Calculated properties

Ag substituting for Bi in Ti6ZnBi (P-6m2) (1 in 6) was studied in N12 (remark: doubtful: it includes the strain energy of another functional's geometry), where its substitutional energy equals 1.14 eV.

an Al4 Fe3 Mn2(10-10) slab (P-3m1, trigonal) (slab thickness = 14.1 Å) was studied in LDA, where its net spin moment equals 0.80 μ_B/atom.